Simulation summary

ωB97M-V/SMD//B3LYP-D4 gives the fourth intermediate in the aqueous cleavage of the Ge-O bond of GeF3-OSiH3 (a cluster model of SiGe's oxide) by HF (3 further explicit waters, etchant at 1 mol/L, associative path; at this point: adduct) a Ge-O Wiberg bond order (bond to the leaving group) of 0.34, an intrinsic atomic orbital charge on the central Ge of 1.86 e and an intrinsic atomic orbital charge on the leaving O of -0.80 e.